We ran r2SCAN+rVV10 on the (100) facet of Be1 Br12 Ta2 Zr4 (P1̄) and found that its surface energy is 0.19 J/m2. We ran DFT-r2SCAN on the (101̄) facet of Cu3 Ir4 Sb4 Sc3 Sn3 Zr4 (C2) (remark: may be polar) and found that its surface energy is 1.76 J/m2. When the (011) facet of H₂SiCO (I2₁2₁2₁) is calculated with r2SCAN+rVV10 (remark: may be polar), the surface energy is 1.51 J/m2. When the (011) facet of Pt5 Si4 (P2₁/m) is calculated with DFT-r2SCAN, the surface energy is 1.33 J/m2. When the (001) surface of Ag2Nb7O19 (C2) is calculated with DFT-r2SCAN, the surface energy is 1.10 J/m2. When the (001) facet of Ge8 Ni8 Y3 (P4/mmm) (spin-unpolarized) is calculated with DFT-r2SCAN, the surface energy is 1.15 J/m2. When the (101̄4) facet of gallium fluoride (GaF₃) (R3̄c) is calculated with r2SCAN+rVV10, the surface energy is 1.10 J/m2. We ran DFT-r2SCAN on the (112̄2) facet of barium metaniobate (BaNb₂O₆) (P3̄1m) and found that its surface energy is 0.62 J/m2. When the (101̄0) facet of Ag3 S6 Sc2 Y1 (P31m) is calculated with DFT-r2SCAN, the surface energy is 0.61 J/m2. We ran DFT-r2SCAN on the (001) facet of Mn2 Os3 Si1 (I4/mmm) and found that its surface energy is 3.06 J/m2. We ran DFT-r2SCAN on the (101) facet of Ca1 Ga3 Ni1 Y1 (Cm) (spin-unpolarized) and found that its surface energy is 0.95 J/m2. We ran DFT-r2SCAN on the (10-11) surface of MgS (P63/mmc) and found that its surface energy is 0.84 J/m2.